{"compound": "Sc3Se", "space_group": "P1, no. 1", "method": "HSE06", "DOS within ~0.4 eV of E_F [states/eV per atom]": 0.832}
{"compound": "ScAgGe", "space_group": "P-6m2, no. 187", "system": "Ga_Ge, 1 of 12 replaced", "method": "r²SCAN", "cell parameter a [angstrom]": 4.337, "lattice parameter c [angstrom]": 6.908, "doped-site bond distance d_avg, averaged over the 10 nearest neighbours [angstrom]": 2.866, "volumetric strain based on volume per atom [%]": 0.070}
{"compound": "Hf2TaGe2", "space_group": "P4/mbm, no. 127", "system": "neutral Va_Ta, 30-atom host supercell, chemical potentials taken from the elemental phases", "method": "PBEsol", "E_form [eV]": 2.7}
{"compound": "LiC2H3O5", "space_group": "P1, no. 1", "system": "N_O (site 4 of 5), 1 of 20 replaced", "method": "PBEsol", "cell parameter a [angstrom]": 3.428, "b [angstrom]": 5.084, "lattice parameter c [angstrom]": 6.080, "doped-site bond distance d_avg, averaged over the 2 nearest neighbours [angstrom]": 1.191, "volumetric strain based on volume per atom [%]": 0.419}
{"compound": "La3FeC3(001) slab", "space_group": "Cmcm, no. 63", "system": "slab thickness = 10.9 Å", "method": "HSE06", "remark": "doubtful", "E_vac − E_F [eV]": 3.0}
{"compound": "ZrNbSb(100) slab", "space_group": "Pnma, no. 62", "system": "slab thickness = 7.3 Å", "method": "MACE-MPA-0 (machine-learned potential)", "surface energy σ [J m-2]": 1.9}
{"compound": "Na2CrO4", "space_group": "I-42m, no. 121", "method": "HSE12s", "calculated band gap [eV]": 4.9}
{"compound": "HfVO4(100) slab", "space_group": "C2/m, no. 12", "system": "slab thickness = 12.1 Å", "method": "vdW-DF-cx", "ionisation energy [eV]": 4.3}
{"compound": "ZrSc3N4", "space_group": "Pm-3m, no. 221", "system": "neutral Va_Zr, 32-atom host supercell, chemical potentials taken from the elemental phases", "method": "PBEsol", "E_form [eV]": 6.4}
{"compound": "NbRu3Co2Al4", "space_group": "P4mm", "system": "(110) surface, 6.4 Å film", "method": "HISS", "remark": "doubtful", "DOS within ~0.2 eV of E_F [states/eV per atom]": 0.321}
{"compound": "SrPtZn(010) slab", "space_group": "Pnma, no. 62", "system": "slab thickness = 4.4 Å", "method": "r²SCAN", "calculated band gap [eV]": 0.0}
{"compound": "MgIn2P2", "space_group": "P63/mmc, no. 194", "system": "Si_P, 1 of 16 replaced", "method": "PBEsol", "DOS within ~0.4 eV of E_F [states/eV per atom]": 0.145}